According to r²SCAN with HSE06 band edges, the Si (001)/Ti5Si3 interface, with interfacial Bi (remark: this method failed its lab check) has an electron barrier of 0.37 eV and a hole barrier of 0.75 eV.